Q: What does HSE06 ΔSCF give for an O atom (bonded to 1 H at 1.01 Å, 1 Si at 1.71 Å and 1 Zr at 2.25 Å; bonded to the added H; 0.4 Å into the amorphous SiO2 from the interface) at an O vacancy with added 2 H (charge +4; 0.4 Å into the amorphous SiO2 from the interface) in a stack of o-Hf0.5Zr0.5O2(100) on a-SiO2 (remark: atoms' shifts narrowly missed their lab check; one small model of the interface; the alloy is an ordered stand-in; the passivant doesn't stay bonded at the defect; includes this model's interface dipole)?
A: The core-level O 1s binding-energy shift (relative to the mean line inside the orthorhombic Hf0.5Zr0.5O2 without the defect) is 3.66 eV.

Task: estimate the r2SCAN result for a Ga atom (bonded to 4 O; 3.64 Å from the defect) at interstitial H (charge +1; as a hydroxyl; nearest metals Ga at 2.4 Å, Zn at 2.5 Å, Ga at 2.6 Å, Ga at 3.0 Å and Ga at 3.1 Å) in amorphous Ga-Zn oxide (Ga:Zn = 2:1) (remark: not checked against measurements; a learned potential made the glass; without the cell's charged background, about 0.2 eV higher per unit of positive charge; with the core hole its sign may differ).
Answer: initial-state Ga 1s binding-energy shift (relative to its element's mean in the defect-free film) -0.05 eV and initial-state Ga 1s binding-energy shift (relative to the same atom without the defect) 0.10 eV

Task: estimate the r2SCAN+rVV10 result for one nickel atom adsorbed on a 1T-phase PtSe2 monolayer (remark: this method missed its lab check on metal adatoms).
Answer: adsorption energy from the free atom (negative if bound) -2.711 eV

Task: estimate the r2SCAN result for an O atom (bonded to 4 Zn; 3.70 Å from the defect) at interstitial H (charge -1; as a hydroxyl; nearest metals Zn at 2.5 Å, Zn at 2.6 Å, Zn at 2.6 Å, Zn at 2.7 Å and In at 2.7 Å) in amorphous ternary oxide containing indium and zinc in a mole ratio of 1 to 5 (remark: not checked against measurements; a learned potential made the glass; it may ionize in a larger cell; metals trap two of the electrons, and in HSE06 such forms are almost never as stable as charge +1; includes a lasting rearrangement of the glass; without the cell's charged background, about 0.2 eV higher per unit of positive charge; with the core hole its sign may differ).
Answer: initial-state O 1s binding-energy shift (relative to its element's mean in the defect-free film) -0.26 eV and initial-state O 1s binding-energy shift (relative to the same atom without the defect) 0.08 eV

Q: What does ωB97M-V/SMD//B3LYP-D4 with 12 explicit outer waters plus a DLPNO-CCSD(T) correction found without them give for the aqueous speciation reaction [RuO(OH)4] + H3PO4 = [RuO2(H2PO4)(OH)(H2O)] + H2O (ligand, in any protonation state: phosphate) (remark: not checked against measurements, and ωB97M-V/SMD's mean absolute error on binding constants is 2.5 log units; a structure keeps a stray imaginary mode; a closed shell was kept, though an open one is lower)?
A: The log10 of the equilibrium constant at 25 °C is 5.7.

Q: What does harmonic transition-state theory on r2SCAN+rVV10//rev-vdW-DF2 give for the reaction Ir(MeCp)(chd)* + O* → Ir(chd)* + cyclo[C(CH3)(O)CHCHCHCH]* on Ir(211) (chd: 1,3-cyclohexadiene) (remark: the same calculation in rev-vdW-DF2 missed its lab check on barriers; an adsorbate's ring lies on the surface, and has nearly left its metal; the saddle is only one stage's, and another may be higher; a much lower path may exist; DFT didn't follow the whole path)?
A: The log10 of the forward rate constant in s⁻¹ (200 °C, per site at unit coverages) is -31.9, the log10 of the forward rate constant in s⁻¹ (300 °C, per site at unit coverages) is -23.9 and the log10 of the forward rate constant in s⁻¹ (400 °C, per site at unit coverages) is -18.3.

Q: What does r2SCAN-D4//ωB97X-D3(BJ) give for the gas-phase dissociation YCl2(NEt2) → YCl(NEt2) + Cl (remark: not checked against measurements)?
A: The bond dissociation energy at 0 K is 5.33 eV.

Q: What does PBEsol give for the band of the antisymmetric C-H stretch of CH3 bonded to C (the higher in wavenumber of 2 such; one mode per cell) at the reacting site after the step ZnEt2 → ZnEt* + Et* on Ru(0001), with a quarter layer of O in hcp hollows (2×2) (cell area 1.0 nm²) (remark: not checked against measurements; the product may have lower forms)?
A: The infrared intensity (per cell, field normal to the surface) is 0.0 km/mol.

Q: What does RPBE ΔSCF on r2SCAN+rVV10 geometries give for a W atom (bonded to 5 Cl, and to 2 Si and 2 Ti of the surface) of intact adsorbed WCl5 on bare C54-TiSi2(001) (coverage 0.64 per nm²) (remark: its lab check passed, but had no case like this; the thin slab distorts; the surface is metastable, as it has a lower form; its calibration, in a metal, may not carry over; at best metastable, as a reacted form is lower; about the mean of a spin-split line; less sure for a transition metal in a compound)?
A: The core-level W 4f7/2 binding energy (from the Fermi level, calibrated to one measured line) is 31.72 eV.

Q: What does r2SCAN with semicore states give for an O atom (bonded to 3 In at 2.04 to 2.17 Å) in amorphous In-Ga oxide (In:Ga = 2:1) (defect-free, quenched sample 7) (remark: such values missed their lab check; a learned potential made the glass)?
A: The quadrupole coupling C_Q of ¹⁷O is 4.68 MHz.

Q: What does HSE06 on r2SCAN geometries give for an In atom (bonded to 5 O and 1 H; to 5 O without the defect; 2.18 Å from the defect) at an O vacancy with one H 2.3 Å away (charge -1; as H on metal; the missing O was bonded to 3 In; the metals nearest to the vacant site are In at 1.3 Å, In at 2.0 Å, In at 2.5 Å, In at 3.7 Å and In at 3.8 Å) in amorphous In-Ga oxide (In:Ga = 3:1) (remark: such values missed their lab check, which had only other elements; a learned potential made the glass; the structure isn't a minimum in HSE06; it may ionize in a larger cell; metals trap two of the electrons, and in HSE06 such forms are almost never as stable as charge +1)?
A: The quadrupole coupling C_Q of ¹¹⁵In is 171 MHz.

Q: What does DD-PBE0 on HSE06 geometries give for a zinc atom occupying a silicon lattice site in zinc-blende Si0.5Ge0.5 [F-43m] (ordered alloy, spin-1 center in the 0 charge state, nearly C_3v symmetric) (remark: probably depends on the cell's size)?
A: The net spin on all the Ge atoms is 1.09 electrons, the net spin on all the Si atoms is 0.77 electrons and the net spin on all the Zn atoms is 0.13 electrons.

Task: estimate the rev-vdW-DF2 result for the surface reaction Al(C2H5)Cl* → Al(C2H5)* + Cl* over θ-CuAl2(101) (Al/Cu termination) (remark: this method puts whole depositions too far uphill).
Answer: reaction energy (each species adsorbed separately) 0.00 eV

Task: estimate the PBEsol ΔSCF on r2SCAN+rVV10 geometries result for an F atom (bonded to Ge of the surface; F-surface Ge 1.76 Å) of reacted SF4 (split into F2S (on Ge) and 2 × F (on Ge)) on bare Ge(100), with buckled dimers (p(2×2)) (coverage 0.78 per nm²) (remark: not checked against measurements; other products may be lower).
Answer: core-level F 1s binding-energy shift (relative to F bonded to S in gaseous SF4, a mean over 4 such atoms) -5.05 eV

Q: What does r2SCAN on HSE06 geometries give for a zinc atom occupying an aluminum lattice site in 2H-AlN (charge +1, spin 1, about Cs symmetry, nucleus: Al with 4 N at 1.87 to 1.90 Å, 1.9 Å from the atom with the most spin, mean of 2 alike)?
A: The quadrupole coupling eQVzz/h of ²⁷Al is 3.22 MHz and the net spin on the atom (in its Voronoi cell) is -0.002 electrons.

Q: What does PBEsol on r2SCAN geometries give for vacancy-mediated migration of gold in ruthenium silicide (RuSi) [Pm-3m] (substituting for Ru, as a complex with a vacant Ru site) (remark: not checked against measurements; may not be converged with the cell's size)?
A: The solute-vacancy binding energy (positive if they attract) is 0.52 eV.

Task: estimate the HISS result for O_i near the SiO2/Si0.5Ge0.5(001) interface, Si0.5Ge0.5 strained to Si (3.7 Å into the amorphous SiO2 from interface 2, bonded to 1 O + 1 Si at charge 0, bonded to 2 Si at charge -2, Fermi level at the VBM of Si0.5Ge0.5, against O2 molecules) (remark: one site in one model; not checked against measurements).
Answer: formation energy (charge 0) 1.45 eV

Task: estimate the r2SCAN result for V_O near the interface of orthorhombic Hf0.5Zr0.5O2 with its (100) face on amorphous Al2O3 (0.1 Å into the orthorhombic Hf0.5Zr0.5O2 from interface 2, at a site bonded to 1 Al + 1 Hf + 1 Zr) (remark: one site in one model; the same calculation in HSE06 missed its lab check).
Answer: effective correlation energy U (charge +1) -0.55 eV

Q: What does PBEsol on rescaled r2SCAN geometries give for O bound to the C vacancy in vanadium carbide (VC) [Fm-3m] (O uptake from H2O with H2 evolution, at a site bordered by 6 V, counting the cost of creating the vacancy by moving one C to its elemental phase) (remark: not checked against measurements; run without spin, though r2SCAN would give the crystal moments)?
A: The solution energy (without zero-point energy) is -0.57 eV and the solution energy (with zero-point energy from r2SCAN) is -0.80 eV.

Q: What does r2SCAN give for a chromium atom occupying a cadmium lattice site in zinc-blende CdTe [F-43m] (total spin moment of 3 μB in the +1 charge state and 4 μB in the 0 charge state)?
A: The mass-weighted displacement ΔQ between the charge states (+1/0) is 5.52 amu^½ Å and the largest displacement of an atom between the charge states (+1/0) is 0.17 Å.

Q: What does r2SCAN give for an O atom (bonded to 2 In and 1 Ga; 2.52 Å from the defect) at an O vacancy holding one H (charge -1; as H on metal; the missing O was bonded to 3 In and 1 Ga; nearest metals Ga at 1.9 Å, In at 2.4 Å, In at 2.6 Å, In at 2.7 Å and In at 3.1 Å) in amorphous ternary oxide containing indium and gallium in a mole ratio of 1 to 1 (remark: not checked against measurements; a learned potential made the glass; it may ionize in a larger cell; metals trap two of the electrons, and in HSE06 such forms are almost never as stable as charge +1; includes a lasting rearrangement of the glass; without the cell's charged background, about 0.2 eV higher per unit of positive charge; with the core hole its sign may differ)?
A: The initial-state O 1s binding-energy shift (relative to its element's mean in the defect-free film) is -0.12 eV and the initial-state O 1s binding-energy shift (relative to the same atom without the defect) is 0.15 eV.

Q: What does LDA give for the AbC BaC-stacked antiparallel heterobilayer of CdI2-type ZnBr2 (top) and SnS2 (bottom) (stacking written from the bottom layer up, anion sites capitalized, lattice mismatch fully accommodated by strain) (remark: not checked against measurements)?
A: The valence band maximum relative to the vacuum above is -6.768 eV and the conduction band minimum relative to the vacuum above is -5.308 eV.

Task: estimate the LAK with a full core hole on r2SCAN geometries result for the O atom (of those within 4 Å) whose 1s level changes most at an O vacancy (charge +2) in amorphous In-Zn oxide (In:Zn = 2:1) (remark: such values missed their lab check; a learned potential made the glass; some sites aren't minima in HSE06; some sites include a lasting rearrangement of the glass).
Answer: shift of the onset of the O K-edge absorption (relative to the same atom without the defect, mean over the 4 sites where it's bonded to 3 In) -0.36 eV, shift of the onset of the O K-edge absorption (relative to the same atom without the defect, mean over the 9 sites where it's bonded to 3 In and 1 Zn) -0.18 eV, shift of the onset of the O K-edge absorption (relative to the same atom without the defect, mean over the 12 sites where it's bonded to 4 In) -0.36 eV, shift of the centroid of the O K-edge absorption (relative to the same atom without the defect, mean over 35 sites) -0.16 eV, shift of the centroid of the O K-edge absorption (relative to the same atom without the defect, lowest of 35 sites) -0.75 eV and shift of the centroid of the O K-edge absorption (relative to the same atom without the defect, highest of 35 sites) 0.41 eV

Q: What does rev-vdW-DF2//r2SCAN+rVV10 give for the ligand transfer F* + AlCl2(CH3) → Cl* + AlFCl(CH3), which hands Cl to a top Al atom (originally bonded to 3 O and 3 F) on fluorinated α-Al2O3 (0001) surface with an F coverage of 15.3 nm⁻² (1.37 nm² surface cell) (remark: r2SCAN+rVV10 missed its lab check on barriers; a surface atom is also pulled from its site; the product has a lower form)?
A: The overall barrier (largest rise from any state to a later one, desorption included) is 2.57 eV.